[RPBE] TaSi3C4 (space group P3m1): density of states within about 0.2 eV of the Fermi energy = 0.339 states/eV per atom